[r2SCAN+rVV10] orthorhombic LiTlUSe3 (Cmcm): electrons per atom (filled shells, Se 4p) = 4.5, band centre from the valence band top (filled shells, Se 4p) = -2.36 eV
[r2SCAN+U+rVV10] triclinic MnH10As4O16 (P-1): electrons per atom (filled shells, As 4p) = 1.2, band centre from the valence band top (filled shells, As 4p) = -6.64 eV, electrons per atom (filled shells, O 2p) = 5.0, band centre from the valence band top (filled shells, O 2p) = -4.42 eV
[r²SCAN] orthorhombic InNb2S4 (Imm2): field gradient Vzz (In) = 2.63 ×10²¹ V/m², field gradient's asymmetry (In) = 0.76, quadrupole coupling size (In) = 49.1 MHz, highest NQR line (In) = 7.78 MHz, field gradient Vzz (Nb) = -4.24 ×10²¹ V/m², field gradient's asymmetry (Nb) = 0.01
[r2SCAN + SOC] monoclinic Mg2MoO4(SeO3) (P21): valence spin splitting = 0.00 meV, conduction spin splitting = 4 meV
[r²SCAN] Ca3AgIn12 (P4/mmm): mean Bader basin volume (Ca) = 14.6 Å³, mean Bader basin volume (Ag) = 21.9 Å³, mean Bader basin volume (In) = 28.0 Å³
[r²SCAN] tetragonal Y2MgAg2 (P4/mbm): elastic constant (C11) = 80.2 GPa, elastic constant (C12) = 57.3 GPa, elastic constant (C13) = 56.3 GPa, elastic constant (C33) = 76.3 GPa, elastic constant (C44) = 12.5 GPa, elastic constant (C66) = 21.0 GPa
[r²SCAN] rhombohedral BaZn3V2O8(OH)2 (R-3m): field gradient Vzz (H) = 2.82 ×10²¹ V/m², field gradient's asymmetry (H) = 0.00, quadrupole coupling size (H) = 0.195 MHz, highest NQR line (H) = 0.146 MHz
[r²SCAN] SrNi2Cu3 (P6/mmm): bulk modulus = 109 GPa